Simulation summary

[rev-vdW-DF2] reaction AlH(CH3)2* → AlH(CH3)* + CH3* on Al/Rh-terminated RhAl(110) precovered with 11.9 F per nm², 1.01 nm² cell (remark: this method missed its lab check on clean surfaces' barriers; the surface itself rearranges; an adsorbed state may be short-lived; it may split as it lands; the layer has a lower arrangement that the search missed; may include a further rebuilding of the surface): activation barrier relative to the adsorbed reactant = 0.22 eV
[BEEF-vdW + harmonic transition-state theory on rescaled rev-vdW-DF2 geometries and vibrations] N out-diffusion at the Mo/Si-terminated (110) face of tetragonal MoSi2, the most weakly bound atom of an adsorbed layer of 5.6 N atoms/nm² (3 per cell), with the others left on the surface, from its most stable site 2.15 to 4.3 Å deep to that up to 2.15 Å deep (remark: not checked against measurements): decadic logarithm of the 200 °C rate coefficient in s⁻¹ = 7.6, decadic logarithm of the 300 °C rate coefficient in s⁻¹ = 8.6, decadic logarithm of the 400 °C rate coefficient in s⁻¹ = 9.3
[rev-vdW-DF2] CH3CH* → CH3* + CH* on the Al/Cu-terminated θ-CuAl2(101) surface (remark: not checked against measurements): reaction energy for separately adsorbed reactants and products = 0.16 eV
[RPBE] adsorbed Fe cluster of size n = 4 on Co(0001), lowest form found, unreacted with the surface (remark: the same calculation in r2SCAN+rVV10 missed its lab check): binding energy per atom relative to isolated adatoms (positive = bound) = 0.23 eV, energy to remove one atom from the cluster as an isolated adatom = 0.37 eV, formation energy per metal atom (reference: bulk metal) = 0.61 eV, Eb/n relative to isolated gas-phase atoms (positive = bound) = 3.66 eV, fragmentation energy into adsorbed clusters of 2 and 2 atoms = 0.66 eV